Simulation summary

Within DFT (PBEsol), Sr₅Bi₃(10-12) surface (space group P6₃/mcm) is found to have a work function of 3.0 eV.

Within DFT (r2SCAN), hexagonal Tb(OH)₃ is found to have a shear modulus of elasticity of 35 GPa and an elastic modulus of 92 GPa.

Within DFT (r2SCAN), Ta₄MoSb₄(110) surface (space group I4/m) is found to have a work function of 3.9 eV.

MgHf₃N₄(021) surface (space group Cmmm) was studied in DFT (r2SCAN), where its surface energy per unit area equals 1.6 J m-2.

BaLa₇Y₂₄O₄₈ (space group P-1) was studied in hybrid DFT (HSE06), where its computed band-gap energy equals 0.9 eV.

LaTa₂Ge₂ (space group I4/mmm) was studied in DFT (r2SCAN), where its E_f equals -0.6 eV atom⁻¹.

The (10-12) surface of Sr3Mg16 (space group P63/mmc) was studied in DFT (r2SCAN), where its surface energy per unit area equals 0.7 J m-2.

SiC₆As₂H₁₈Cl₄(102) surface (space group P2₁/c) was studied in r2SCAN+rVV10, where its surface energy per unit area equals 0.1 J m-2.